LAK on r2SCAN geometries predicts that a Ga atom (bonded to 4 O; 2.88 Å from the defect) at an O vacancy holding two H (charge +2; as one H on metal and a hydroxyl; the missing O was bonded to 2 In and 1 Zn; nearest metals In at 1.8 Å, Zn at 2.5 Å, Zn at 2.7 Å, In at 2.8 Å and Zn at 3.2 Å) in a-In–Ga–Zn–O with cation ratio In:Ga:Zn = 2:1:2 (remark: such values missed their lab check; a learned potential made the glass; the structure isn't a minimum in HSE06; includes a lasting rearrangement of the glass) has a ⁷¹Ga QCC (C_Q) of -9.1 MHz.